Calculated properties

compound; system; theory; lowest zone-centre optic mode frequency (negative when imaginary) [cm-1]
Sb2SeTe2; sheet, +3% biaxial strain in its plane; PET-OMat-S (machine-learned potential); 45.18